PBE+rVV10L gives RuHfCaSrO6 in I-4 a formation energy of -2.66 eV per atom.
PBE+D3(BJ) predicts that 3R-NbS2 has a formation energy of -1.19 eV per atom. When NbS2 (phase not stated) is measured, the formation enthalpy is -356 kJ/mol (298.15 K).
r²SCAN predicts that the (110) surface of rock-salt ScS in Fm-3m (7.3 Å film) has a mean distance to the nearest neighbour of 2.541 Å, a distance between the film's outermost nuclei of 5.698 Å and a shortest distance between two atoms of 2.465 Å.
GGA-PBEsol gives zinc-blende InSb in F-43m a lattice constant a of 6.523 Å, a density of 5.662 g/cm³, a mean distance to the nearest neighbour of 2.824 Å and a shortest distance between two atoms of 2.824 Å. Experiment gives it a = 6.479 Å (cubic) and a density of 5.78 g/cm³ (cubic).
GGA-PBEsol gives VWO4 in P21 a volume of 10.3 Å³ per atom.
SevenNet-l3i5+D3(BJ) (machine-learned potential) predicts that MnTi2Ca2O8 in C2/m has a volume of 12.1 Å³ per atom.
PET-MAD-S 1.6+D3(BJ) (machine-learned potential) gives SnZrZn4SiGeN8 in P1 a transverse speed of sound in a polycrystal of 3.655 km/s and an elastic Debye temperature of 530.9 K.
PET-OMat-S+D3(BJ) (machine-learned potential) predicts that HgZnCd4SSe5 in P1 has a formation energy of -0.52 eV per atom.
PW91 predicts that a neutral V_C center (next to 4 Mo and 2 W) in ordered W0.5Mo0.5C in Pmm2 (supercell of 32 atoms) (remark: doubtful) has a density of states within about 0.4 eV of the Fermi level of 0.261 states/eV per atom.
EAM (force field) gives CoNiCu in I4mm (remark: without LO-TO splitting) a highest zone-center phonon frequency of 270 cm⁻¹.
PET-OMat-S (machine-learned potential) predicts that AlInPSb in P3m1 (remark: without LO-TO splitting) has a highest zone-center phonon frequency of 325 cm⁻¹.
MACE-MPA-0 (machine-learned potential) gives ZrHf3Ca4S12 in Pm a transverse speed of sound in a polycrystal of 2.430 km/s and an elastic Debye temperature of 289.0 K.